First-principles data

ωB97X-D3(BJ) gives gaseous MgF(NH2)⁻ (doublet, anion of: amidofluoromagnesium) a zero-point energy of 0.680 eV, a lowest harmonic wavenumber of 142 cm-1 and a highest harmonic wavenumber of 3633 cm-1.

B2GP-PLYP-D3(BJ)//ωB97X-D3(BJ) predicts that gaseous Mo(CO)5(CNMe) (name: pentacarbonyl(methyl isocyanide)molybdenum) (remark: not checked against measurements) has an adiabatic ionization energy of 7.70 eV.